At the a learned potential, on a structure that the potential relaxed and DFT didn't level, CoBe8 [I4/mmm] shows a volume by a learned potential, on a structure that it relaxed and DFT didn't of 8.05 Å³ per atom, a formation energy by a learned potential, on a structure that it relaxed and DFT didn't of -0.075 eV per atom and an energy above rivals by a learned potential, on a structure that it relaxed and DFT didn't of 41 meV per atom.